Simulation summary

Compound & Space group & Case & Theory & Remark & Result \\
\hline
cubic AlTi$_{2}$W(1 1 0) surface & Fm-3m & 4.5 Å film & DFT-HSE06 & - & density of states within about 0.2 eV of the Fermi energy 0.998 states/eV per atom \\
tetragonal AuMoTi$_{2}$ & P4/mmm & - & r2SCAN+SOC & - & density of states within about 0.2 eV of the Fermi energy 0.757 states/eV per atom; mean Fermi speed 3.335 10⁵ m/s \\
Hf2NbTe2 & I4/mmm & sheet, 2 layers & r2SCAN+D3(BJ) & doubtful & density of states within about 0.2 eV of the Fermi energy 0.506 states/eV per atom \\
Sr4YTe5 & I4/m & (110) surface, 14.5 Å film & DFT-r2SCAN & - & density of states within about 0.2 eV of the Fermi energy 0.323 states/eV per atom \\
monoclinic Al$_{2}$Ni & C2/m & - & DFT (LDA) & - & density of states within about 0.2 eV of the Fermi energy 0.422 states/eV per atom \\
hexagonal Rh$_{3}$Sn(10-10) surface & P6$_{3}$/mmc & 4.8 Å film & DFT-PBEsol & - & density of states within about 0.2 eV of the Fermi energy 1.307 states/eV per atom \\
tetragonal Al$_{3}$Pt$_{2}$Rh(1 1 0) surface & P4/mmm & 8.2 Å film & optB88-vdW & - & density of states within about 0.2 eV of the Fermi energy 0.360 states/eV per atom \\
TaAlSi & - & (0001) film, about 11 Å thick, with Ga for the outermost Al & MS0 & doubtful: the average over energy may be far from the value at the Fermi level itself, and can even change the other way & density of states within about 0.2 eV of the Fermi energy 0.468 states/eV per atom \\
NiAsS & Pca21 & (010) surface, 5.6 Å film & r2SCAN+rVV10 & - & density of states within about 0.2 eV of the Fermi energy 0.837 states/eV per atom \\
orthorhombic C$_{3}$Nb$_{2}$Zr(0 1 0) surface & Immm & 4.5 Å film & DFT-HSE06 & - & density of states within about 0.2 eV of the Fermi energy 0.305 states/eV per atom \\
tetragonal GeLaRu$_{2}$Si & I4mm & - & HSE12 & - & density of states within about 0.2 eV of the Fermi energy 0.288 states/eV per atom \\
TiPt5 & Cmmm & (100) surface, 7.7 Å film & DFT-HSE06 & - & density of states within about 0.2 eV of the Fermi energy 0.590 states/eV per atom \\